compound & space group & functional & remark & B_0 [GPa] \\
\hline
GaSi2P & I-42d & r2SCAN meta-GGA & - & 86 \\
Fe3Ti2Sb2 & R3m & DFT (PBEsol) & - & 186 \\
Al2FeSc & P4/mmm & DFT (PBEsol) & doubtful: it relaxed to a cell whose proportions differ from the given one's by over 8% & 118 \\
CrK2OF5 & Cmcm & DFT (PBEsol) & - & 19 \\